DFT results

crystal & space group & method & reflectance (450 nm) [%] & reflectance (550 nm) [%] & reflectance (633 nm) [%] & reflectance (650 nm) [%] \\
\hline
Ca-Ag compound Ca$_2$Ag$_5$ & Ibam, no. 72 & r²SCAN & 64 & 76 & 79 & 79 \\
ZrNiSb (zirconium nickel antimonide) & P-6m2, no. 187 & r²SCAN & 41 & 48 & 46 & 45 \\
Ti-V-Mo compound TiVMo$_2$ & P4/mmm, no. 123 & r²SCAN & 56 & 58 & 58 & 58 \\
V-Mo-Ru compound V$_3$Mo$_2$Ru & Cmmm, no. 65 & r²SCAN & 58 & 60 & 62 & 62 \\
Mg-Pt-Sn compound Mg$_5$Pt$_6$Sn & Cmmm, no. 65 & r²SCAN & 55 & 54 & 60 & 62 \\
Ir$_2$AuB$_2$ (iridium gold boride) & I4/mmm, no. 139 & r²SCAN & 58 & 61 & 63 & 63 \\
ordered LiHg$_{0.2}$Cd$_{0.8}$ & P4/mmm, no. 123 & r²SCAN & 84 & 80 & 79 & 80 \\
Mg-Hf-Ir compound Mg$_2$HfIr$_3$ & Cmmm, no. 65 & r²SCAN & 47 & 53 & 58 & 59 \\
Ba-Mg-Ga compound BaMgGa$_4$ & P6/mmm, no. 191 & r²SCAN & 63 & 61 & 62 & 62 \\
Pd6In2B & Fm-3m & r²SCAN & 53 & 63 & 68 & 68 \\
YbAgGa2 & Pnma & r²SCAN & 60 & 54 & 56 & 55 \\
Sr-Cu-Au-Ga compound Sr$_2$CuAu$_4$Ga$_3$ & P-4m2, no. 115 & r²SCAN & 63 & 68 & 69 & 69 \\
Ti-Rh-In compound Ti$_2$Rh$_2$In$_3$ & R-3m, no. 166 & r²SCAN & 48 & 46 & 52 & 53 \\
Mg-Ir-Pd-Zn compound MgIrPdZn & Pmmm, no. 47 & r²SCAN & 57 & 58 & 62 & 63 \\
La-Mg-Sn compound LaMgSn & P6$_3$/mmc, no. 194 & r²SCAN & 46 & 47 & 52 & 52 \\
La8Au2Zn & C2/m & r²SCAN & 65 & 67 & 67 & 67 \\
Ba2MgGa4Sn3 & P-4m2 & r²SCAN & 60 & 58 & 57 & 58 \\
Cu-Au-Ga compound Cu$_3$Au$_3$Ga & P6$_3$/m, no. 176 & r²SCAN & 55 & 68 & 80 & 82 \\
Ti5C4O & R-3m & r²SCAN & 48 & 44 & 38 & 37 \\
Ba-La-Ir compound Ba$_2$LaIr & R3m, no. 160 & r²SCAN & 33 & 43 & 42 & 43 \\
Yb-Rh-Al compound YbRhAl & Pnma, no. 62 & r²SCAN & 53 & 55 & 56 & 57 \\
TaNbW$_2$S$_8$ (tantalum niobium tungsten sulfide) & Pmm2, no. 25 & r²SCAN+rVV10 & 35 & 31 & 27 & 26 \\
Y-Au-Al compound Y$_3$Au$_2$Al$_7$ & Cmmm, no. 65 & r²SCAN & 51 & 52 & 50 & 51 \\
Mg-Au-Ga compound Mg$_2$AuGa$_8$ & P4/mmm, no. 123 & r²SCAN & 83 & 82 & 82 & 82 \\